DFT results

compound & symmetry & case & method & remark & surface energy [J/m²] \\
\hline
C14 zirconium dialuminide(11$\bar{2}$3) surface & - & - & DFT-r2SCAN & - & 1.89 \\
C$_{6}$H$_{18}$B$_{10}$O$_{2}$(100) surface & P$\bar{1}$, no. 2 & - & r²SCAN+rVV10 & - & 0.10 \\
NbNi$_{15}$Si$_{24}$(20$\bar{2}$1) surface & P3m1, no. 156 & no spin & DFT-r2SCAN & - & 1.58 \\
melilite-type Ca$_{2}$Ge$_{2}$O$_{7}$Zn(201) surface & - & - & DFT-r2SCAN & - & 0.90 \\
In$_{4}$La$_{9}$(110) surface & I4/m, no. 87 & - & DFT-r2SCAN & - & 0.84 \\
Pd$_{2}$ZnZr(121) surface & Pmmn, no. 59 & - & DFT-r2SCAN & - & 1.65 \\
LaMoN$_{3}$(110) surface & C2/c, no. 15 & - & DFT-r2SCAN & - & 0.84 \\
AlC$_{2}$TaTi$_{2}$(20$\bar{2}$1) surface & P6$_{3}$/mmc, no. 194 & - & DFT-r2SCAN & - & 2.27 \\
yttrium pyrogermanate (Y$_{2}$Ge$_{2}$O$_{7}$) & P4$_{3}$2$_{1}$2, no. 96 & (201) surface plane & DFT-r2SCAN & perhaps lowered by a distortion & 1.38 \\
A-site-ordered perovskite Cu$_{3}$Mn$_{4}$O$_{12}$Th(211) surface & - & - & DFT-r2SCAN & - & 1.56 \\
GdLaO$_{2}$(101) surface & I4$_{1}$/amd, no. 141 & - & DFT-r2SCAN & - & 0.87 \\
hexagonal GaV₂C (0001) surface & No. 194 & - & DFT-r2SCAN & - & 2.47 \\
Pt$_{5}$Se$_{8}$(100) surface & F$\bar{4}$3m, no. 216 & - & DFT-r2SCAN & - & 0.52 \\
RuIn2 & P4/mmm & (100) surface & DFT-r2SCAN & - & 1.15 \\
Ca3MgSe4 & P4/mmm & (111) surface & r²SCAN+rVV10 & - & 0.64 \\
Ba$_{2}$LaO$_{6}$Ru(31$\bar{1}$) surface & C2/m, no. 12 & - & DFT-r2SCAN & - & 0.97 \\
ThCr2Si2-type As$_{2}$LaPd$_{2}$(116) surface & - & - & DFT-r2SCAN & - & 0.83 \\
WCo & P63/mmc & (11-23) surface, no spin & DFT-PBEsol & - & 3.75 \\
Mo$_{15}$O$_{48}$SbY$_{16}$(01$\bar{1}$) surface & P$\bar{1}$, no. 2 & - & r²SCAN+U & - & 1.53 \\
Au$_{4}$Cd$_{2}$Na(103) surface & I4/mmm, no. 139 & - & DFT-r2SCAN & - & 0.81 \\
Ba$_{17}$CdCr$_{12}$S$_{36}$(10$\bar{1}$) surface & P1, no. 1 & - & DFT-r2SCAN & may be polar & 0.65 \\
Ge$_{24}$PtSc$_{4}$V$_{23}$(110) surface & C2, no. 5 & - & DFT-r2SCAN & - & 1.82 \\
AlLi$_{2}$Pd(100) surface & F$\bar{4}$3m, no. 216 & - & DFT-r2SCAN & - & 1.09 \\
AlNZr$_{3}$(001) surface & Cmcm, no. 63 & - & r²SCAN+rVV10 & - & 2.19 \\